DFT results

Task: estimate the DFT-r2SCAN result for NdPuZn2Sb2O2 (P4mm).
Answer: net moment without 4f moments 0.00 μB per formula unit

Task: estimate the DFT-r2SCAN result for BaPdZn2 (Cmcm).
Answer: absorption of a small sphere in water (400 to 700 nm) 28 μm²/μm³ and absorption of a small sphere in water (700 to 1350 nm) 5.8 μm²/μm³